First-principles data

HSE06@PBE run on MgCd2Cl6 [P-31m], sheet, 3 layers finished: E_vac − E_VBM = 8.9 eV